Simulation summary

compound, space group, functional, result
Zr3TaFe8, P3m1, DFT-r2SCAN, volume 14.6 Å³/atom
ordered AgGaTe₀.₅S₁.₅, "C2, No. 5", DFT-HSE06, theoretical least direct gap 1.95 eV; theoretical band gap with spin-orbit coupling 1.90 eV